Calculated properties

When VBSe3 (R-3) (at 600 K) is calculated with r²SCAN+rVV10 (remark: metallic, and in good metals electrons carry most of the heat; the lattice part leaves out scattering by electrons, so may be too high), the a-axis κph within one 100 nm crystallite is 3.5 W/(m K), the lattice thermal conductivity κL of an individual 100 nm crystallite along the b axis is 3.5 W/(m K) and the c-axis κph within one 100 nm crystallite is 0.64 W/(m K).
We ran r²SCAN + SOC on SnCdAg2Te3S (Cm, #8) (remark: The undoped crystal's own electrons and holes change the coefficient by 10 μV/K or more up to 10¹⁸ per cm³ at 300 K, up to 10¹⁹ at 600 K and up to 10²⁰ at 900 K, and the second set's often at heavier doping and lower temperature too. Those values, of which some even have their sign reversed, hang on the gap, and on giving electrons and holes the same relaxation time. r2SCAN usually makes a gap too narrow. HSE06 gives these bands a gap of 0.57 eV) and found that its σ/τ (undoped, 300 K) is 0.026 ×10¹⁸ per Ω m s, its σ/τ (undoped, 600 K) is 0.39 ×10¹⁸ per Ω m s and its σ/τ (undoped, 900 K) is 1.3 ×10¹⁸ per Ω m s.
We ran r²SCAN+U on double perovskite MnNiNd2O6 and found that its root-mean-square displacement of Nd along one axis at 298 K is 0.067 angstrom, its root-mean-square displacement of Ni along one axis at 298 K is 0.060 angstrom, its root-mean-square displacement of Mn along one axis at 298 K is 0.054 angstrom and its root-mean-square displacement of O along one axis at 298 K is 0.076 angstrom.
When hole transport in In2GeTe4 (I-4, #82) is calculated with HSE06 + SOC, the thermopower at 600 K for a doping level of 1e+18 cm⁻³ is 688 uV/K, the thermopower at 600 K for a doping level of 1e+19 cm⁻³ is 491 uV/K, the thermopower at 600 K for a doping level of 1e+20 cm⁻³ is 295 uV/K and the thermopower at 600 K for a doping level of 1e+21 cm⁻³ is 106 uV/K.
When PbFCl-type YSF is calculated with r²SCAN + SOC, the number density of carriers of each sign without doping at 900 K is 1.8e+15 cm⁻³.
When Mg4SnSi (R-3m) is calculated with r2SCAN meta-GGA, the mean Mg on-site force constant is 66 N/m, the mean Sn on-site force constant is 112 N/m and the mean Si on-site force constant is 92 N/m.
We ran r2SCAN meta-GGA on RbKN2O6 (C2/c, #15) and found that its rubidium phonon band centre is 76 cm-1, its potassium phonon band centre is 125 cm-1, its nitrogen phonon band centre is 932 cm-1 and its oxygen phonon band centre is 446 cm-1.
When MgCaSrAs2 (Cmc2_1, #36) (calculated at 300 K) is calculated with r²SCAN+rVV10, the 50% quantile of the κL-weighted phonon frequency distribution is 49 cm-1 and the 90% quantile of the κL-weighted phonon frequency distribution is 124 cm-1.
When ordered W0.5Mo0.5Te2 (P-6m2, #187) is calculated with r²SCAN+rVV10, the specific heat cv at 298 K is 0.180 J g⁻¹ K⁻¹.
We ran r2SCAN meta-GGA on monoclinic Ga2S3 (Cc, #9) (remark: signs depend on the cell's orientation) and found that its electronic contribution to the Pockels coefficient r33 is -3.45 pm/V, its electronic contribution to the Pockels coefficient r23 is 1.65 pm/V, its electronic contribution to the Pockels coefficient r21 is -2.38 pm/V, its electronic contribution to the Pockels coefficient r62 is -2.33 pm/V, its electronic contribution to the Pockels coefficient r11 is 2.39 pm/V and its electronic contribution to the Pockels coefficient r42 is 1.57 pm/V.
When YAgF4 (P4/mmm) is calculated with r2SCAN meta-GGA, the largest ωLO among the polar modes is 442 cm-1.
We ran r2SCAN meta-GGA on MgZrPd2Sb2 (I-42d) (remark: signs depend on the cell's orientation) and found that its piezoelectric constant d14 is 4.0 pC/N and its piezoelectric constant d36 is 5.1 pC/N.
When double perovskite TaScCa2O6 is calculated with r2SCAN meta-GGA, the maximum phonon frequency is 812 cm-1, the ⟨ωph⟩ is 340 cm-1, the equivalent Debye temperature for the first phonon frequency moment is 652 K, the width of the largest phonon bandgap is 146 cm-1, the zero-point energy is 63.2 meV per atom and the specific heat cv at 298 K is 0.487 J g⁻¹ K⁻¹.
We ran r2SCAN meta-GGA on CuPt-ordered GaAlAs2 (R3m) and found that its average static dielectric constant is 11.8, its mean polar optical phonon energy is 41 meV and its average phonon energy ⟨ħω⟩ is 26 meV.
We ran r²SCAN+rVV10 on YPSe3S (P-1, #2) (calculated at 600 K) and found that its lattice thermal conductivity is 0.94 W/(m K), its lattice contribution to thermal conductivity in the isotopically pure limit is 0.95 W/(m K), its lattice thermal conductivity κL for 100 nm grains is 0.79 W/(m K), its lattice thermal diffusivity αL is 0.60 mm²/s, its heat capacity at constant volume (Cv) is 1.56 MJ/(m³ K) and its heat-capacity-weighted anharmonic linewidth-to-frequency ratio in percent is 3.6.
When CuC10N4H4S4Cl2 (P-1) is calculated with r²SCAN+rVV10, the ⟨ωph⟩ is 785 cm-1, the equivalent Debye temperature for the first phonon frequency moment is 1506 K, the width of the largest phonon bandgap is 1580 cm-1, the zero-point energy is 146.0 meV per atom and the specific heat cv at 298 K is 0.724 J g⁻¹ K⁻¹.